| Crystal | Symmetry | Case | Theory | Result |
|---|---|---|---|---|
| CaCo₂Mn₂O₈ | Imm2 | - | r2SCAN+U | volumetric mass density 4.57 g/cm3; energy relative to competing phases 133 meV atom⁻¹ |
| Al3S4 | Fd-3m | - | r2SCAN | volumetric mass density 2.76 g/cm3; energy relative to competing phases 129 meV atom⁻¹; energy of cohesion 4.28 eV per atom; DOS at the Fermi level 0.22 per eV per atom |
| CoSc₄Zn₃ | Im3̄m | - | r2SCAN | volumetric mass density 5.05 g/cm3; energy relative to competing phases 28 meV atom⁻¹; energy of cohesion 3.52 eV per atom; DOS at the Fermi level 0.70 per eV per atom |
| Ag3TeSe4 | Cmmm | - | r2SCAN+rVV10 | volumetric mass density 7.30 g/cm3; energy relative to competing phases 24 meV atom⁻¹; energy of cohesion 2.91 eV per atom; DOS at the Fermi level 0.45 per eV per atom |
| Ag₃Mg₃Zn₈ | Pm3̄m | spin-paired calculation | r2SCAN | volumetric mass density 6.04 g/cm3; energy of cohesion 1.78 eV per atom; DOS at the Fermi level 0.249 per eV per atom |
| In₂SeTe₂ | Cc | - | r2SCAN | volumetric mass density 5.31 g/cm3; energy relative to competing phases 11 meV atom⁻¹; energy of cohesion 2.90 eV per atom |
| FLaSe | P6₃/mmc | - | r2SCAN | volumetric mass density 6.18 g/cm3; energy relative to competing phases -19 meV atom⁻¹; energy of cohesion 5.79 eV per atom |
| Ni₃Zn | I4/mmm | - | r2SCAN | volumetric mass density 9.09 g/cm3; energy relative to competing phases 21 meV atom⁻¹; energy of cohesion 3.94 eV per atom; DOS at the Fermi level 0.75 per eV per atom |